crystal; system; theory; remark; bond distance of the new H-Al bond in the final state [angstrom]
amorphous Al2O3 with 7.2 OH/nm²; "reaction C6H6N* + H2 → aniline + H* at a full inhibitor layer of aniline (bound by aniline + OH* → C6H6N* + H2O; 4.5 per nm²), 1.11 nm² supercell"; r2SCAN+rVV10; "one patch of a glass that a learned potential made; the slab has a lower form"; 1.68